[MACE-MPA-0 (machine-learned potential)] cubic BaSrMnTeO6 in #216 (remark: not the ground state; doubtful: the cell and its end members may not have kept one structure): mixing enthalpy with respect to Fm-3m Ba2MnTeO6 and Fm-3m Sr2MnTeO6 = 3.650 meV per atom